[DFT-LDA] Cs2Sr2AsSb (space group P4mm, no. 99): formation energy = -0.85 eV/atom
[HSE] gold cadmium aluminum telluride (AuCd2AlTe4) (space group I-42m, no. 121): formation energy = -0.49 eV/atom
[GGA-PBEsol] V2Hf2C3 (space group R3m): formation energy = -0.64 eV/atom
[optB86b-vdW] Mg3Pd4Ga2 intermetallic (space group P-3m1, no. 164) (remark: doubtful: it includes the strain energy of another functional's geometry): formation energy = -0.63 eV/atom
[r2SCAN+D3(BJ)] zirconium niobium tin telluride (ZrNbSn2Te8) (space group Pm, no. 6): formation energy = -0.43 eV/atom
[DFT-LDA] Hf5Al intermetallic (space group P-62m, no. 189) (remark: doubtful: it includes the strain energy of another functional's geometry): formation energy = -0.10 eV/atom
[GGA-PBEsol] cesium technetium fluoride (CsTcF6) (space group R-3m, no. 166) (remark: doubtful: a missing or small moment may come from starting with too little spin, or none): formation energy = -2.33 eV/atom
[GGA-PBEsol] MgTiHgGa intermetallic (space group Pmmm, no. 47): formation energy = -0.27 eV/atom
[HSE] ZrRuCoIn intermetallic (space group F-43m, no. 216): formation energy = -0.38 eV/atom
[HSE] BaRuGa6 (space group P4/mmm) (remark: doubtful: it includes the strain energy of another functional's geometry): formation energy = -0.36 eV/atom
[GGA-PBEsol] TiRhAuSn intermetallic (space group F-43m, no. 216): formation energy = -0.40 eV/atom
[HSE] LaCoInGaBi (space group P1, no. 1) (remark: doubtful: it includes the strain energy of another functional's geometry): formation energy = -0.29 eV/atom
[GGA-PBEsol] Cu3AgZn2Si2S8 (space group C2): formation energy = -0.55 eV/atom
[HSE] BaSrAu3Ge4As (space group Pmm2, no. 25): formation energy = -0.44 eV/atom
[DFT-LDA] magnesium tin oxide (MgSnO2) (space group Imma, no. 74) (remark: doubtful: it includes the strain energy of another functional's geometry): formation energy = -2.01 eV/atom
[r²SCAN] palladium selenide (Pd2Se) (space group P6_3/mmc, no. 194): formation energy = -0.20 eV/atom
[SCAN] ScSbSTe2 (space group Cm, no. 8) (remark: doubtful: it includes the strain energy of another functional's geometry): formation energy = -0.44 eV/atom
[HSE] magnesium cadmium tin oxide (MgCdSn2O6) (space group R3, no. 146): formation energy = -1.82 eV/atom
[PET-MAD-S 1.6 (machine-learned potential)] Hg6Se5Te (space group P-3m1, no. 164): formation energy = -0.10 eV/atom
[r2SCAN+rVV10] titanium tin sulfide (TiSn4S10) (space group P-3m1, no. 164) (remark: doubtful: it includes the strain energy of another functional's geometry): formation energy = -0.76 eV/atom
[HSE] CaCuAuSn2 intermetallic (space group P2/c, no. 13) (remark: doubtful: it includes the strain energy of another functional's geometry): formation energy = -0.41 eV/atom
[r²SCAN] V5MoRu4 intermetallic (space group P4/mmm, no. 123): formation energy = -0.29 eV/atom
[HSE] Ga3AlBSb5 (space group R3m) (remark: doubtful: it includes the strain energy of another functional's geometry): formation energy = -0.03 eV/atom
[HSE] indium gallium aluminum arsenide (InGa3Al4As8) (space group C2, no. 5): formation energy = -0.53 eV/atom
[r²SCAN] HgCdZn2TeSe3 (space group Pm, no. 6): formation energy = -0.56 eV/atom
[vdW-DF] Sc3HfCd4 intermetallic (space group P4/mmm, no. 123): formation energy = -0.23 eV/atom
[HSE] radium iridium platinum selenide (RaIrPtSe6) (space group P312, no. 149) (remark: doubtful: it includes the strain energy of another functional's geometry): formation energy = -0.50 eV/atom
[GGA-PBEsol] vanadium tungsten zirconium carbide (VWZr2C4) (space group R-3m, no. 166): formation energy = -0.56 eV/atom
[DFT-LDA] YCoGe (space group P63/mmc): formation energy = -0.67 eV/atom
[r²SCAN] Y4PtNi3 (space group I4/mmm): formation energy = -0.58 eV/atom
[r²SCAN] LaScOSe2 (space group P4/nmm, no. 129): formation energy = -2.67 eV/atom
[HSE] SrNiSeO6 (space group P312): formation energy = -1.33 eV/atom